Simulation summary

## Ti2Ag3 (space group I4/mmm)
HISS results
net spin moment: 0.54 μ_B/atom

## MnBSi (010) surface (space group P2$_1$/m, No. 11), 7.1 Å slab
r²SCAN results
remark: doubtful
net spin moment: 0.20 μ_B/atom